First-principles data

PBEsol on HSE06 geometries predicts that Au_Si in 3C-CSi (3C polytype, charge 0, spin 3/2, about Td symmetry, nucleus: Si with 4 C at 1.88 to 1.89 Å, 5.34 Å from the atom with the most spin, mean of 12 alike) (remark: the isotropic part lacks core polarization) has an A_iso(²⁹Si) of 0.74 MHz and an axial component b of the ²⁹Si hyperfine tensor (A∥ = a + 2b) of -0.10 MHz.